r²SCAN run on Gd5Zn2As3O5 (space group P3m1), (11-20) surface finished: surface energy γ = 0.93 J/m2
r²SCAN run on CsLiGa₂Se₂Cl₄ (space group P1), (100)-oriented surface finished: surface energy γ = 0.12 J/m2
r²SCAN run on K₄Zn₇Sn₆Sb₁₀ (space group R3m), (011̄2)-oriented surface (remark: may be polar) finished: surface energy γ = 0.45 J/m2
r²SCAN run on HfZrCu (space group C2/m), (100)-oriented surface finished: surface energy γ = 1.82 J/m2
r²SCAN run on AgCu₂Sc₃TeSe₅ (space group P31m), (112̄1)-oriented surface finished: surface energy γ = 0.37 J/m2
r²SCAN+rVV10 run on Bi₂Ge₃Te₆ (space group R3̄m), (0001)-oriented surface finished: surface energy γ = 0.16 J/m2
r²SCAN run on Cs₇Ag₄ (space group P3), (101̄3)-oriented surface (remark: perhaps lowered by a distortion) finished: surface energy γ = 0.13 J/m2
r²SCAN+rVV10 run on TlCu3In6SiTe13 (space group R3), (10-14) surface finished: surface energy γ = 0.46 J/m2
r²SCAN+rVV10 run on Te3Se3 (space group R-3), (3-1-24) surface finished: surface energy γ = 0.23 J/m2
r²SCAN run on Al₃AsS₆ (space group P6₃), (101̄0)-oriented surface finished: surface energy γ = 0.45 J/m2
r²SCAN run on GdFeNi₄ (space group Pmma), (111)-oriented surface finished: surface energy γ = 2.08 J/m2
r²SCAN run on CdZnSb₃As (space group P4₁), (001)-oriented surface finished: surface energy γ = 0.31 J/m2
r²SCAN+D3 run on nitrosyl tetrafluoroborate (space group P2₁2₁2₁), (102)-oriented surface finished: surface energy γ = 0.29 J/m2
r²SCAN run on Mo₆IrGe (space group Pm3̄), (111)-oriented surface finished: surface energy γ = 2.95 J/m2
r²SCAN run on CaMg2WN4 (space group Pmn21), (010) surface finished: surface energy γ = 1.11 J/m2
r²SCAN+rVV10 run on KVCl₆ (space group I4̄), (112)-oriented surface finished: surface energy γ = 0.15 J/m2